Computed values

| formula | space group | method | polycrystalline shear modulus in the Voigt-Reuss-Hill approximation [GPa] | E<sub>VRH</sub> [GPa] | relative total energy (R-3m phase taken as zero) [meV/atom] | experiment |
|---|---|---|---|---|---|---|
| indium phosphide | P-6m2 | SevenNet-l3i5 (machine-learned potential) | 13.41 | 37.11 | 331.7 | InP (F-43m): shear modulus = 33 GPa; InP (zincblende, F-43m): Young's modulus = 93.8 GPa (isotropic polycrystal average) |